Calculated properties

t-phase ZrO<sub>2</sub> (P42/nmc) doped with 6.25% Sc (cation-site basis) and 3.12% Cl (anion-site basis), zero stress, one Zr<sub>30</sub>Sc<sub>2</sub>O<sub>62</sub>Cl<sub>2</sub> special quasirandom structure (SQS) by r2SCAN+rVV10 (remark: not checked against measurements; the tetragonal cell is distorted, and is tetragonal only on average) -> mean optical permittivity 5.07
HfO<sub>2</sub> in the tetragonal P42/nmc phase with 9.38% yttrium and 9.38% vanadium substitution on the cation sublattice, zero stress, one Hf<sub>26</sub>Y<sub>3</sub>V<sub>3</sub>O<sub>64</sub> special quasirandom structure (SQS) by DFT-LDA (remark: not checked against measurements; the cell is held, and may deform if free) -> mean optical permittivity 5.39
P21/c-phase Hf<sub>0.5</sub>Zr<sub>0.5</sub>O<sub>2</sub> with 3.12% of cation sites Al, 3.12% of cation sites Gd and 1.56% of O sites vacant to compensate charge, zero stress, one Hf<sub>15</sub>Zr<sub>15</sub>AlGdO<sub>63</sub> special quasirandom structure (SQS) by DFT-LDA (remark: not checked against measurements) -> mean optical permittivity 5.06
HfO<sub>2</sub> in the tetragonal P42/nmc phase with 9.38% gallium and 9.38% vanadium substitution on the cation sublattice, zero stress, one Hf<sub>26</sub>Ga<sub>3</sub>V<sub>3</sub>O<sub>64</sub> special quasirandom structure (SQS) by r2SCAN meta-GGA (remark: not checked against measurements; the tetragonal cell is distorted, and is tetragonal only on average) -> mean optical permittivity 4.84
Y-P co-doped m-HfO<sub>2</sub> (P21/c), 3.12 cat% Y and 3.12 cat% P, zero stress, one Hf<sub>30</sub>YPO<sub>64</sub> special quasirandom structure (SQS) by r2SCAN meta-GGA (remark: not checked against measurements) -> mean optical permittivity 4.43
Sr-W co-doped m-Hf<sub>0.5</sub>Zr<sub>0.5</sub>O<sub>2</sub> (P21/c), 3.12 cat% Sr and 3.12 cat% W, zero stress, one Hf<sub>15</sub>Zr<sub>15</sub>SrWO<sub>64</sub> special quasirandom structure (SQS) by DFT-LDA (remark: not checked against measurements) -> mean optical permittivity 5.22
Sc-W co-doped m-HfO<sub>2</sub> (P21/c), 12.5 cat% Sc and 6.25 cat% W, zero stress, one Hf<sub>26</sub>Sc<sub>4</sub>W<sub>2</sub>O<sub>64</sub> special quasirandom structure (SQS) by r2SCAN meta-GGA (remark: not checked against measurements) -> mean optical permittivity 4.70
Ge-alloyed polar Pca2₁ Hf<sub>0.75</sub>Zr<sub>0.25</sub>O<sub>2</sub> with Ge on 6.25% of cation sites, zero stress, one Hf<sub>23</sub>Zr<sub>7</sub>Ge<sub>2</sub>O<sub>64</sub> special quasirandom structure (SQS) by HSE06 hybrid DFT (remark: not checked against measurements) -> mean optical permittivity 4.43
Ho-substituted m-phase HfO<sub>2</sub> (P21/c) with a Ho cation fraction of 6.25% and a compensating O-vacancy fraction of 1.56%, zero stress, one Hf<sub>30</sub>Ho<sub>2</sub>O<sub>63</sub> special quasirandom structure (SQS) by r2SCAN+rVV10 (remark: not checked against measurements) -> mean optical permittivity 4.51
La-W co-doped m-Hf<sub>0.5</sub>Zr<sub>0.5</sub>O<sub>2</sub> (P21/c), 6.25 cat% La and 3.12 cat% W, zero stress, one Zr<sub>15</sub>Hf<sub>14</sub>La<sub>2</sub>WO<sub>64</sub> special quasirandom structure (SQS) by r2SCAN+rVV10 (remark: not checked against measurements) -> mean optical permittivity 4.81
Pca2₁ HfO<sub>2</sub> with Mg on 3.12% and Ta on 6.25% of the cation sites, zero stress, one Hf<sub>29</sub>Ta<sub>2</sub>MgO<sub>64</sub> special quasirandom structure (SQS) by DFT (PBEsol) (remark: not checked against measurements) -> mean optical permittivity 5.17
polar orthorhombic (Pca21) Hf0.5Zr0.5O2 with La on 12.5% of the cation sites, Ti on 6.25% of the cation sites and compensating vacancies on 3.12% of the O sites, stress-free, one quasi-random Hf13Zr13La4Ti2O62 cell by DFT (PBEsol) (remark: not checked against measurements) -> mean optical permittivity 5.29